| compound | space group | system | method | electron affinity χ [eV] |
|---|---|---|---|---|
| Ag2Te4O11 | P-1 | (001) surface, ending in half a plane of Te over Ag, from the bulk band edges | r2SCAN | 4.10 |